First-principles data

With GGA-PBEsol, we obtain for Sr2CN2F2(11-20) [P-3m1, #164] (4.0 Å thick) an electron affinity of 1.42 eV.
With r2SCAN meta-GGA, we obtain for GaSc3Y4C4O4 [Pm, #6] a mass density of 4.636 g/cm3, a mean NN distance of 2.177 Å, a unit cell dimension a of 6.095 Å, a length of lattice vector b of 3.532 Å, a lattice parameter c of 11.38 Å and a cell angle beta (conventional cell) of 100.5 deg.
With GGA-PBEsol, we obtain for SnAg3Sb [P2_1/m, #11] a bulk elastic modulus of 86 GPa.
With GGA-PBEsol, we obtain for AuFeSb4(0 1 0) [P2_1/c, #14] (12.8 Å thick) a specific surface energy of 0.72 J m⁻².
Calculations on Sc8As3SeS4 [R-3m, #166] with HSE06 hybrid DFT yield an electronic density of states near the Fermi level (within about 0.4 eV) of 0.331 states/eV per atom.
Calculations on the (001) surface of Ta6W5Al [Immm] (20.5 Å film) with SG4 yield an electronic density of states near the Fermi level (within about 0.2 eV) of 0.712 states/eV per atom.
Calculations on a La-on-W substitution in AlWO4 [Cmmm, #65] (substitution level 1/4) with r2SCAN+rVV10+SOC (remark: doubtful: the average over energy may be far from the value at the Fermi level itself, and can even change the other way) yield an electronic density of states near the Fermi level (within about 0.4 eV) of 0.121 states/eV per atom.
Calculations on a neutral Zn-on-Be antisite (site 1 of 2) in Be2Cd2Zn3S7 [Cm] (42-atom cell) with RS-DDH yield a computed maximum bandgap in the neighbourhood of the Fermi energy of 3.503 eV and a computed E_LUMO − E_HOMO of 3.503 eV.
With PET-OMat-S (machine-learned potential), we obtain for Zn2AgZr [Fm-3m, #225] a volume of 17.0 A^3/atom.
Calculations on V2Sc(1 1 0) [I4/mmm, #139] (11.2 Å thick) with MS-PBEl yield a work function of 3.83 eV.
Calculations on ZnCoIrZr(1 1 0) [F-43m, #216] (6.5 Å thick) with GGA-PBEsol yield a work function of 4.41 eV.
Calculations on Pb substituting for In in Zr5In2Sn [I4/mcm] (1 in 8) with GGA-PBEsol yield an electronic density of states near the Fermi level (within about 0.4 eV) of 1.102 states/eV per atom.